Simulation summary

When a Tl dopant on a Ga site in Hf4ZnGa (space group P4/mcc, #124) (1 in 4) is calculated with AM05, the density of states within about 0.4 eV of the Fermi energy is 1.171 states/eV per atom. We ran r2SCAN+D3(BJ)-ATM on a neutral Mo-on-Al antisite defect (next to 4 Al, 2 Mo and 6 Ti) in Ti4MoAl3 (space group Cm, #8) (32-atom cell) and found that its density of states within about 0.4 eV of the Fermi energy is 0.791 states/eV per atom.